Simulation summary

With HSE06@PBE, we obtain for an atomically thin sheet of ordered GaSe0.5S0.5 [P3m1, no. 156] (layer count 3) a theoretical direct gap E_g,dir of 2.321 eV.
With PBEsol, we obtain for an atomically thin sheet of Sn2Ge2H (Cl substituted for the outermost H atoms) a work function Φ of 6.12 eV.
Calculations on the (100) surface of Cd2ZnS2Se [Imm2] (8.1 Å film) with PBEsol yield a VBM depth below vacuum of 5.92 eV.
Calculations on a Ga dopant on a Si site (Ga_{Si}) in SiGe2C [P-4m2, no. 115] (1 out of 8) with rSCAN yield a DOS within ~0.4 eV of E_F of 0.136 states/eV per atom.
With PBE+D3(BJ), we obtain for an atomically thin sheet of SbGaSe2Te [R3m, no. 160] (number of layers: 1) an E_form of -0.21 eV/atom.
Calculations on a Cu dopant on a Mg site (Cu_{Mg}) in MgO (1 out of 16) with SevenNet-0 (machine-learned potential) yield a substitution energy E_sub of 4.60 eV.
With LDA, we obtain for MgCuSn(110) [F-43m, no. 216] (t_film = 8.7 Å) (remark: doubtful: it includes the strain energy of another functional's geometry) a surface energy γ of 1.08 J/m^2.
Calculations on α′-Ga2S3(010) [Cc, no. 9] (t_film = 9.8 Å) with AM05 yield an electron affinity (EA) of 4.07 eV.
With MACE-MPA-0 (machine-learned potential), we obtain for an Al dopant on a Zr site (Al_{Zr}) (next to 3 S and 3 Se) in ZrSSe [P1, no. 1] (1 out of 12) (remark: doubtful: it includes the strain energy of another functional's geometry) a substitution energy E_sub of 2.76 eV.
With PBEsol, we obtain for a S dopant on a Cl site (S_{Cl}) (next to 1 Li) in Cs2LiInCl4 [P4mm, no. 99] (1 out of 16) a substitution energy E_sub of 3.46 eV.
With PBEsol, we obtain for a (11-20) film of Ca2N (about 9 Å thick) a unit-cell edge length a of 6.161 angstrom, a lattice parameter b of 6.673 angstrom, a ⟨d_NN⟩ of 2.267 angstrom and an out-of-plane distance between the outermost atoms of 7.066 angstrom.
Calculations on ordered Ga0.6Al0.4P(010) [Cm, no. 8] (t_film = 5.7 Å) with PBE+D4 yield an electron affinity (EA) of 5.10 eV.
With SCAN, we obtain for a Bi dopant on a Pb site (Bi_{Pb}) in PbSiGe2 [R3m, no. 160] (1 out of 7) (remark: doubtful: it includes the strain energy of another functional's geometry) a substitution energy E_sub of 0.30 eV.
Calculations on ordered Hf0.75Zr0.25 [Pmm2, no. 25] with PBE yield a DOS within ~0.4 eV of E_F of 0.883 states/eV per atom.
Calculations on Co5Pd2 [R-3m] with EAM (force field) yield an isotropic shear modulus μ (Hill approximation) of 59.81 GPa, a Hill-averaged Young's modulus of 161.2 GPa, a C11 of 276.8 GPa, a C12 of 135.4 GPa, a C13 of 117.8 GPa and a C33 of 296.1 GPa.
With HSE06, we obtain for ordered CdS0.5Se0.5(11-20) [R3m, no. 160] (t_film = 4.3 Å) a VBM depth below vacuum of 6.47 eV.